When a surface Hf atom (bonded to 6 O; 0.8 Å below the adsorbate-free surface's top heavy atom) beside intact adsorbed RuCp2 on bare (001) surface of monoclinic HfO2 (areal coverage of 0.95 per square nanometer) is calculated with HSE06 ΔSCF on r2SCAN+rVV10 geometries (remark: its lab check passed, but had no case like this; the surface is metastable, as it has a lower form; a bond of the surface opens; less sure for a transition metal in a compound), the core-level Hf 4f7/2 binding-energy shift (relative to the substrate's own line) is -0.24 eV.